{"formula": "F on O's site in amorphous InGaZnO4 of low density (5.53 g/cm³)", "case": "mean over sites", "xc": "r²SCAN + transition-state theory", "remark": "a learned potential made the glass; not checked against measurements; a lower hop is often missed; one hop doesn't show how mobile it is", "lg of the lowest-barrier F migration-hop rate in s⁻¹, charge +1, at 100 °C": -5.5, "lg of the lowest-barrier F migration-hop rate in s⁻¹, charge +1, at 250 °C": -0.2, "lg of the lowest-barrier F migration-hop rate in s⁻¹, charge +1, at 400 °C": 2.8}